- Al(CH3)2Cl adsorbed on Al/Ir-terminated IrAl(110) precovered with 9.8 F per nm², 1.02 nm² cell: RPBE//rev-vdW-DF2 (remark: the same calculation in rev-vdW-DF2 missed its lab check on clean surfaces; the surface itself rearranges; the layer rearranges into a higher form than its reference, and a lower one may exist; an adsorbed state may be short-lived; it may split as it lands; the layer has a lower arrangement that the search missed; the search may have missed a lower arrangement of the layer; may include a further rebuilding of the surface) adsorption energy E$_{ads}$ (negative = bound) -1.01 eV, change in adsorption energy relative to the clean surface (positive = weaker binding) -0.14 eV
- HCN* → CH* + N* step on the (001) face of Al/Cu-terminated η2-CuAl, indexed with b < c < a: RPBE//rev-vdW-DF2 (remark: the barrier may be too low, as DFT didn't follow the whole path) E$_a$ from the adsorbed reactant 2.04 eV, saddle-point energy with respect to the gaseous reactant 1.15 eV
- GaAlSb$_2$ (#115), Ag interstitial defect, ordered alloy: HSE06 (remark: a lower state may be missing; the guest may have taken a host atom's site; this method missed its lab check) lowest stable net charge -1 e
- amorphous SiO$_2$ surface with 4.1 OH groups per nm², band of the torsion of OH bonded to Si (one mode per cell) at the reacting site before the step O-H* + SiMe3(NC4H8) → O-SiMe2(NC4H8)* + CH4, simulation cell of 1.5 nm²: rev-vdW-DF2 (remark: not checked against measurements; one small patch, and a learned potential made the glass; less sure, as it couples to atoms that were held) infrared intensity per cell for polarization perpendicular to the surface 5.2 km/mol
- Ga-Zn-O in the amorphous phase (Ga:Zn at. ratio 5:1), O atom (bonded to 2 Ga and 1 Zn; 3.99 Å from the defect) at interstitial H (charge -1; as a hydroxyl; nearest metals Ga at 2.3 Å, Ga at 2.5 Å, Ga at 2.6 Å, Zn at 2.7 Å and Ga at 2.9 Å): r²SCAN (remark: not checked against measurements; a learned potential made the glass; metals trap two of the electrons; without the cell's charged background, about 0.2 eV higher per unit of positive charge; with the core hole its sign may differ) initial-state chemical shift of the O 1s binding energy from its mean in the defect-free film -0.13 eV, initial-state ΔBE(O 1s) vs. the same atom without the defect 0.06 eV
- hydroxylated anatase TiO2(001), with 4.7 terminal OH per nm², reaction O-H* + O-Ti(OiPr)3* → (O)2Ti(OiPr)2* + iPrOH (later ligand exchange; following O-H* + Ti(OiPr)4 → O-Ti(OiPr)3* + iPrOH; the grafted Ti is bonded to one O and one OH of the surface), 1.28 nm² cell: ωB97M-V//r²SCAN+rVV10 (remark: r2SCAN+rVV10 missed its lab check on barriers; the path ends above the lowest product, and the step's own rise may be far lower) energetic span of the reaction path, desorption included (largest rise from any state to a later one) 1.49 eV
- Si2Cl6 adsorbed on Si-terminated tetragonal MoSi2(112) precovered with 3.0 (Cp) per nm², A = 1.65 nm²: optB88-vdW//rev-vdW-DF2 (remark: the same calculation in rev-vdW-DF2 missed its lab check on clean surfaces; the search may have missed a lower arrangement of the layer; the clean surface's cell may differ in width) change in adsorption energy relative to the clean surface (positive = weaker binding) -0.12 eV
- the reaction 7 Al(CH3CH(CH2)CH3)3(g) + 2 Ni(acac)2(g) → Ni2Al3(s) + 4 Al(CH3CH(CH2)CH3)2(acac)(g) + 13 CH3C(CH2)CH3(g) + 13/2 H2(g), acac: acetylacetonate: CCSD(T) with measured sublimation enthalpies and rev-vdW-DF2's formation energy of the solid change in enthalpy on reaction, ΔH, at 298 K -3.90 eV
- monoclinic ZrO2 (P21/c), Co on Zr's site, charge +2, spin 5/2, about C1 symmetry, nucleus: O with 1 Co at 1.99 Å and 3 Zr at 2.22 to 2.67 Å, 1.99 Å from the atom with the most spin: PBEsol on HSE06 geometries (remark: a lower, rearranged state exists; the ground state is unsure; another electronic state than HSE06's) isotropic ¹⁷O HFCC -6.14 MHz, ¹⁷O anisotropic HFCC A$_{aniso}$ (A∥ = A$_{iso}$ + 2A_aniso) -2.94 MHz, ¹⁷O quadrupole coupling constant -3.23 MHz, spin-up minus spin-down electron count in the atom's Voronoi cell 0.195 electrons
- fluorinated wurtzite-phase ZnO(10$\bar{1}$0) carrying 11.9 F/nm², Cl atom (bonded to Mo, and to 2 Zn of the surface) of intact adsorbed MoO2Cl2, 0.75 nm⁻² coverage: r²SCAN+rVV10 (remark: the surface is metastable, as it has a lower form; partly dissociated, with a bond stretched by over 18%; at best metastable, as a reacted form is lower; a bond of the surface opens) d_Cl-Mo 2.85 angstrom, min. Cl-Zn bond length (to surface) 2.36 angstrom, max. Cl-Zn bond length (adsorbate-substrate) 2.55 angstrom, z coordinate relative to the highest non-hydrogen atom of the slab without adsorbate -0.3 angstrom
- a-In–Ga–Zn–O with cation ratio In:Ga:Zn = 1:4:1, O atom (bonded to 3 Ga; 3.91 Å from the defect) at interstitial H (charge +1; as a hydroxyl; nearest metals Ga at 2.4 Å, Ga at 2.4 Å, Zn at 2.4 Å, Ga at 2.8 Å and Zn at 3.1 Å): HSE06 on r²SCAN geometries (remark: such values missed their lab check; a learned potential made the glass) NQCC C_Q for ¹⁷O 4.60 MHz
- amorphous Ta2O5, reaction Ta-O + H2S → Ta-SH + H-O of one molecule with one Ta-O bond, at one 1.87 Å bond picked as typical, with the attacked Ta bonded to 6 O, and the leaving O to 2 Ta at an angle of 135° to the bond: r²SCAN on r²SCAN+rVV10 geometries (remark: the same calculation in r2SCAN+rVV10 missed its lab check on reaction energies; a learned potential made the glass; other bonds change too; the search is unsure in glasses with a metal; the molecule splits at another bond first; the attacked bond doesn't fully break) overall reaction energy from the free gas molecule and guest-free glass to the product (negative if downhill) 1.81 eV